Simulation summary

## single Li adatom on suspended graphene with one C vacancy, biaxially stretched by 2%
r2SCAN+rVV10 results
remark: this method missed its lab check
energy at the most stable site relative to an adatom on the pristine sheet: -1.47 eV
energy difference between the penetration transition state and an adatom on the pristine sheet, positive if the transition state is higher: 0.92 eV

## single C atom on free-standing single-layer 1H-WS2 with a monovacancy in the upper S plane
r2SCAN+rVV10 results
remark: barely checked against measurements
energy relative to an adatom on the pristine sheet, at its deepest site: -5.24 eV